With PBE, we obtain for NbScY2O7 (Cm) (+1.2% (010) biaxial strain) a length of lattice vector a of 6.911 angstrom, a lattice parameter b of 9.432 angstrom, a c lattice constant of 5.564 angstrom, a calculated density of 3.984 g/cm^3, an average nearest-neighbor distance ⟨dNN⟩ of 1.981 angstrom and a d_min(O–first shell) of 1.830 angstrom. Calculations on CdSnO2 (P4mm) with LDA yield a calculated E_gap of 0.32 eV. Calculations on NiAgCu2 (I-4m2) (+2.4% uniaxial strain along [110], other dimensions held) with PET-MAD-S 1.6 (machine-learned potential) yield an energy relative to the unstrained structure of 4.753 meV atom⁻¹ and a uniaxial stress (+ tensile, − compressive) of 4.935 GPa. With optB88-vdW, we obtain for ReMo3S8 (Pmm2) (+1% (010) biaxial strain) a DOS near EF (about ±0.4 eV) of 0.251 states/eV per atom. Calculations on Ta2O5 (Pbam) with r2SCAN yield a calculated density of 6.059 g/cm^3, an average nearest-neighbor distance ⟨dNN⟩ of 1.863 angstrom, a length of lattice vector a of 5.645 angstrom, a lattice parameter b of 12.02 angstrom, a c lattice constant of 3.570 angstrom and a minimum nearest-neighbour distance for Ta of 1.818 angstrom. When Ta2O5 (phase not stated) is measured, the density is 8.2 g/cm³ (given as specific gravity). Calculations on anatase-type SnO2 (I41/amd) (+1.2% biaxial strain in the (001) plane) with GW (G₀W₀@PBE) yield a calculated E_gap of 3.01 eV. As measured, SnO2 (phase not stated) has a band gap of 3.5 eV (approximate value, undoped n-type). Calculations on MgCa3LiB3N6 (R-3m) (+2.4% (0001) biaxial strain) with BLYP yield an energy relative to the unstrained structure of 8.427 meV atom⁻¹ and a half-trace of the in-plane stress tensor (compression negative) of 4.262 GPa. With optB86b-vdW, we obtain for ordered In0.75Ga0.25As (Cm) a V/N of 27.5 Å3/atom. With MS2, we obtain for TiSiO4 (P2/c) (remark: doubtful) a hole effective mass (harmonic mean over directions) of 1.660 m₀. Calculations on ordered Sn0.375Si0.625 (R3m) (-2% (0001) biaxial strain) with PBE yield a length of lattice vector a of 4.102 angstrom, a c lattice constant of 41.46 angstrom, a calculated density of 4.094 g/cm^3, an average nearest-neighbor distance ⟨dNN⟩ of 2.498 angstrom, a d_min(Sn–first shell) of 2.558 angstrom and a longest Sn bond length in the first coordination shell of 2.630 angstrom. Calculations on B2CS (R3m) (at 4.5 GPa) with LDA yield a me* of 0.36 m₀. Calculations on a sheet of Zr2VSe6 with BLYP yield a workfunction of 5.28 eV. With LDA, we obtain for Ru3PdSi4 (Amm2) (keeping the PdNi3Si4 lattice) a DOS near EF (about ±0.2 eV) of 0.653 states/eV per atom. With r2SCAN+rVV10, we obtain for ordered GaP0.4As0.6 (R3m) (remark: doubtful: it includes the strain energy of another functional's geometry) a ΔEf of -0.44 eV atom⁻¹. Calculations on AlB2N3 (P3m1) with PBEsol yield a softest optical mode frequency at q = 0 (negative if unstable) of 123.0 cm⁻¹, an average high-frequency dielectric constant of 4.929, a n_avg (long-wavelength limit, mean over directions) of 2.220 and a birefringence Δn (ne − no) of 0.038. With PBE, we obtain for AlNaK2F6 (Fm-3m) (+1.5% (111) biaxial strain) (remark: doubtful) a hole effective mass (harmonic mean over directions) of 4.117 m₀.